SrGa₄O₇ in C2/c was studied in r2SCAN meta-GGA, where its vibrational free energy F_vib at T = 50 K equals 68 meV per atom, its vibrational free energy F_vib at T = 100 K equals 66 meV per atom, its vibrational free energy F_vib at T = 200 K equals 55 meV per atom, its vibrational free energy F_vib at T = 298 K equals 38 meV per atom, its vibrational free energy F_vib at T = 600 K equals -52 meV per atom and its vibrational free energy F_vib at T = 1000 K equals -227 meV per atom.
Within r2SCAN meta-GGA, TlAlSiO4 in Pnma is found to have a vibrational free energy F_vib at T = 50 K of 81 meV per atom, a vibrational free energy F_vib at T = 100 K of 77 meV per atom, a vibrational free energy F_vib at T = 200 K of 64 meV per atom, a vibrational free energy F_vib at T = 298 K of 44 meV per atom, a vibrational free energy F_vib at T = 600 K of -51 meV per atom and a vibrational free energy F_vib at T = 1000 K of -229 meV per atom.
Li2PO2N in Cmc21 was studied in r2SCAN meta-GGA, where its vibrational free energy F_vib at T = 50 K equals 97 meV per atom, its vibrational free energy F_vib at T = 100 K equals 97 meV per atom, its vibrational free energy F_vib at T = 200 K equals 93 meV per atom, its vibrational free energy F_vib at T = 298 K equals 83 meV per atom, its vibrational free energy F_vib at T = 600 K equals 24 meV per atom and its vibrational free energy F_vib at T = 1000 K equals -105 meV per atom.
Within r2SCAN meta-GGA, YIn(BO₃)₂ in R3̄ is found to have a vibrational free energy F_vib at T = 50 K of 95 meV per atom, a vibrational free energy F_vib at T = 100 K of 94 meV per atom, a vibrational free energy F_vib at T = 200 K of 87 meV per atom, a vibrational free energy F_vib at T = 298 K of 73 meV per atom, a vibrational free energy F_vib at T = 600 K of 1 meV per atom and a vibrational free energy F_vib at T = 1000 K of -146 meV per atom.